DFT results

aqueous conversion of [Sc(H3SiO4)(H2O)5]²⁺ (octahedral, singlet, ligand bound by 1 O, protonated at O ×3) to [Sc(H3SiO4)(H2O)7]²⁺ (dodecahedral, singlet, ligand bound by 1 O, protonated at O ×3), balanced by liquid water; ligand, in any protonation state: silicate | LC-ωPBE-D3(BJ)/SMD//B3LYP-D4 with no outer waters (remark: not checked against measurements) | standard Gibbs energy change at 25 °C: 45.1 kJ/mol
aqueous conversion of [Ge(C2H2O3)(OH)2(H2O)] (trigonal bipyramidal, singlet, ligand bound by 1 alcohol O and 1 carboxyl O) to [Ge(C2H3O3)(OH)3(H2O)] (trigonal bipyramidal, singlet, ligand bound by 1 carboxyl O, protonated at alcohol O), balanced by liquid water; ligand, in any protonation state: glycolate | LC-ωPBE-D3(BJ)/SMD//B3LYP-D4 with no outer waters (remark: not checked against measurements) | standard Gibbs energy change at 25 °C: 27.1 kJ/mol
aqueous conversion of [Fe(H2PO2)(H2O)5]²⁺ (octahedral, sextet, ligand bound by 1 O) to [Fe(H2PO2)(H2O)6]²⁺ (pentagonal bipyramidal, sextet, ligand bound by 1 O), balanced by liquid water; ligand, in any protonation state: hypophosphite | ωB97M-V/SMD//B3LYP-D4 with no outer waters (remark: not checked against measurements) | standard Gibbs energy change at 25 °C: 36.3 kJ/mol
aqueous conversion of [Zn(C4H4O6)(OH)(H2O)3]⁻ (distorted trigonal bipyramidal, singlet, ligand bound by 1 carboxyl O, protonated at alcohol O ×2) to [Zn(C4H4O6)(OH)(H2O)]⁻ (trigonal bipyramidal, singlet, ligand bound by 1 alcohol OH and 2 carboxyl O, protonated at alcohol O and coordinated alcohol O), balanced by liquid water; ligand, in any protonation state: L-tartrate | r2SCAN-D4/SMD//B3LYP-D4 with no outer waters (remark: not checked against measurements) | standard Gibbs energy change at 25 °C: -13.3 kJ/mol
aqueous conversion of [Cu(C2H3O2)(H2O)] (linear, singlet, ligand bound by 1 carboxyl O) to [Cu(C2H3O2)(H2O)3] (tetrahedral, singlet, ligand bound by 1 carboxyl O), balanced by liquid water; ligand, in any protonation state: acetate | LC-ωPBE-D3(BJ)/SMD//B3LYP-D4 with no outer waters (remark: not checked against measurements) | standard Gibbs energy change at 25 °C: 34.8 kJ/mol
aqueous conversion of [MoO3Cl]⁻ (tetrahedral, singlet) to [MoO2Cl(OH)2]⁻ (trigonal bipyramidal, singlet), reaction balanced with liquid water | PBE0-D3(BJ)/SMD//B3LYP-D4 with no outer waters (remark: not checked against measurements) | standard Gibbs energy change at 25 °C: 23.0 kJ/mol
aqueous conversion of [Cu(C4H5NO4)(H2O)3] (octahedral, doublet, ligand bound by 1 amine N and 2 carboxyl O) to [Cu(C4H5NO4)(H2O)2] (square pyramidal, doublet, ligand bound by 1 amine N and 2 carboxyl O), balanced by liquid water; ligand, in any protonation state: iminodiacetate | LC-ωPBE-D3(BJ)/SMD//B3LYP-D4 with no outer waters (remark: not checked against measurements) | standard Gibbs energy change at 25 °C: -9.4 kJ/mol
aqueous conversion of [Ti(C6H11NO4)(OH)2] (distorted octahedral, singlet, ligand bound by 1 alcohol O, 1 alcohol OH, 1 amine N and 1 carboxyl O, protonated at coordinated alcohol O) to [Ti(C6H10NO4)(OH)(H2O)] (octahedral, singlet, ligand bound by 2 alcohol O, 1 amine N and 1 carboxyl O), balanced by liquid water; ligand, in any protonation state: bicinate | LC-ωPBE-D3(BJ)/SMD//B3LYP-D4 with no outer waters (remark: not checked against measurements) | standard Gibbs energy change at 25 °C: 5.2 kJ/mol
aqueous conversion of [Ce(C4H4O6)(H2O)6]²⁺ (square antiprismatic, singlet, ligand bound by 1 alcohol O and 1 carboxyl O, protonated at alcohol O and carboxyl O) to [Ce(C4H4O6)(H2O)7]²⁺ (tricapped trigonal prismatic, singlet, ligand bound by 1 alcohol O and 1 carboxyl O, protonated at alcohol O and carboxyl O), balanced by liquid water; ligand, in any protonation state: L-tartrate | LC-ωPBE-D3(BJ)/SMD//B3LYP-D4 with no outer waters (remark: not checked against measurements) | standard Gibbs energy change at 25 °C: 17.0 kJ/mol
the aqueous conversion of [HfF3(OH)(H2O)2] (octahedral, singlet) to [HfF3(OH)(H2O)3] (capped octahedral, singlet), balanced by liquid water | PBE0-D3(BJ)/SMD//B3LYP-D4 with no outer waters (remark: not checked against measurements) | standard Gibbs energy change at 25 °C: 33.7 kJ/mol
aqueous conversion of [Co(S2O3)(H2O)5] (octahedral, quartet, ligand bound by 1 S) to [Co(S2O3)(H2O)3] (trigonal bipyramidal, quartet, ligand bound by 1 S and 1 sulfuryl O), balanced by liquid water; ligand, in any protonation state: thiosulfate | ωB97M-V/SMD//B3LYP-D4 with no outer waters (remark: not checked against measurements) | standard Gibbs energy change at 25 °C: 6.6 kJ/mol
aqueous conversion of [Zr(H2O)8]⁴⁺ (square antiprismatic, singlet) to [Zr(H2O)9]⁴⁺ (tricapped trigonal prismatic, singlet), reaction balanced with liquid water | LC-ωPBE-D3(BJ)/SMD//B3LYP-D4 with no outer waters (remark: not checked against measurements) | standard Gibbs energy change at 25 °C: 35.6 kJ/mol
aqueous conversion of [In(C2H8N2)(OH)(H2O)3]²⁺ (octahedral, singlet, ligand bound by 2 amine N) to [In(C2H8N2)(OH)(H2O)4]²⁺ (pentagonal bipyramidal, singlet, ligand bound by 2 amine N), balanced by liquid water; ligand, in any protonation state: ethylenediamine | ωB97M-V/SMD//B3LYP-D4 with 12 explicit outer waters and a learned potential's vibrations (remark: not checked against measurements; unsure by about 10 kJ/mol) | standard Gibbs energy change at 25 °C: 26.0 kJ/mol
aqueous conversion of [Co(C2H8N2)(OH)(H2O)3]⁺ (octahedral, quartet, ligand bound by 2 amine N) to [Co(C2H8N2)(OH)(H2O)2]⁺ (trigonal bipyramidal, quartet, ligand bound by 2 amine N), balanced by liquid water; ligand, in any protonation state: ethylenediamine | ωB97M-V/SMD//B3LYP-D4 with 12 explicit outer waters and a learned potential's vibrations (remark: not checked against measurements; unsure by about 10 kJ/mol) | standard Gibbs energy change at 25 °C: 9.0 kJ/mol
aqueous conversion of [VO2(H2PO4)(OH)]⁻ (tetrahedral, singlet, ligand bound by 1 phosphoryl O, protonated at phosphoryl O ×2) to [VO(HPO4)(OH)2]⁻ (square pyramidal, singlet, ligand bound by 2 phosphoryl O, protonated at phosphoryl O), balanced by liquid water; ligand, in any protonation state: phosphate | r2SCAN-D4/SMD//B3LYP-D4 with no outer waters (remark: not checked against measurements) | standard Gibbs energy change at 25 °C: 6.2 kJ/mol
aqueous conversion of [Au(C2H4NO2)(H2O)] (linear, singlet, ligand bound by 1 amine N) to [Au(C2H5NO2)(OH)] (linear, singlet, ligand bound by 1 amine N, protonated at carboxyl O), balanced by liquid water; ligand, in any protonation state: glycinate | r2SCAN-D4/SMD//B3LYP-D4 with no outer waters (remark: not checked against measurements) | standard Gibbs energy change at 25 °C: -5.9 kJ/mol
aqueous conversion of [Cu(C7H4O3)(H2O)4] (octahedral, doublet, ligand bound by 1 carboxyl O and 1 phenolic O) to [Cu(C7H4O3)(H2O)3] (square pyramidal, doublet, ligand bound by 1 carboxyl O and 1 phenolic O), balanced by liquid water; ligand, in any protonation state: salicylate | r2SCAN-D4/SMD//B3LYP-D4 with no outer waters (remark: not checked against measurements) | standard Gibbs energy change at 25 °C: -5.7 kJ/mol
aqueous conversion of [Ca(C5H7O2)(H2O)5]⁺ (pentagonal bipyramidal, singlet, ligand bound by 2 carbonyl O) to [Ca(C5H7O2)(H2O)6]⁺ (square antiprismatic, singlet, ligand bound by 2 carbonyl O), balanced by liquid water; ligand, in any protonation state: acetylacetonate | ωB97M-V/SMD//B3LYP-D4 with 12 explicit outer waters and a learned potential's vibrations (remark: not checked against measurements; unsure by about 10 kJ/mol) | standard Gibbs energy change at 25 °C: 3.0 kJ/mol
aqueous conversion of [Bi(HO2)2(H2O2)(OH)] (distorted seesaw, singlet, ligand bound by 2 O and 1 OH, protonated at O ×3 and coordinated O) to [Bi(HO2)3(H2O)2] (square pyramidal, singlet, ligand bound by 3 O, protonated at O ×3), balanced by liquid water; ligand, in any protonation state: peroxide | PBE0-D3(BJ)/SMD//B3LYP-D4 with no outer waters (remark: not checked against measurements) | standard Gibbs energy change at 25 °C: 16.0 kJ/mol
aqueous conversion of [Ga(HO2)3(H2O)2] (trigonal bipyramidal, singlet, ligand bound by 3 O, protonated at O ×3) to [Ga(HO2)3(H2O)3] (octahedral, singlet, ligand bound by 3 O, protonated at O ×3), balanced by liquid water; ligand, in any protonation state: peroxide | ωB97M-V/SMD//B3LYP-D4 with no outer waters (remark: not checked against measurements) | standard Gibbs energy change at 25 °C: 12.8 kJ/mol
the aqueous conversion of [Cu(C4H5NO4)(H2O)]⁻ (distorted T-shaped, singlet, ligand bound by 1 amine N and 1 carboxyl O) to [Cu(C4H5NO4)]⁻ (T-shaped, singlet, ligand bound by 1 amine N and 2 carboxyl O), balanced by liquid water; ligand, in any protonation state: iminodiacetate | ωB97M-V/SMD//B3LYP-D4 with no outer waters (remark: not checked against measurements) | standard Gibbs energy change at 25 °C: -1.8 kJ/mol
aqueous conversion of [CuF(H2O)3] (tetrahedral, singlet) to [CuF(H2O)] (linear, singlet), reaction balanced with liquid water | ωB97M-V/SMD//B3LYP-D4 with 12 explicit outer waters and a learned potential's vibrations (remark: not checked against measurements; unsure by about 10 kJ/mol) | standard Gibbs energy change at 25 °C: 11.0 kJ/mol
aqueous conversion of [TiOCl3(OH)]²⁻ (distorted square pyramidal, singlet) to [TiOCl3(OH)(H2O)]²⁻ (octahedral, singlet), reaction balanced with liquid water | r2SCAN-D4/SMD//B3LYP-D4 with no outer waters (remark: not checked against measurements) | standard Gibbs energy change at 25 °C: 5.8 kJ/mol
aqueous conversion of [MoO2(HPO4)(H2PO4)(OH)(H2O)]²⁻ (distorted octahedral, singlet, ligand bound by 2 phosphoryl O, protonated at phosphoryl O ×3) to [MoO2(HPO4)(H2PO4)(OH)]²⁻ (square pyramidal, singlet, ligand bound by 2 phosphoryl O, protonated at phosphoryl O ×3), balanced by liquid water; ligand, in any protonation state: phosphate | ωB97M-V/SMD//B3LYP-D4 with no outer waters (remark: not checked against measurements) | standard Gibbs energy change at 25 °C: 0.9 kJ/mol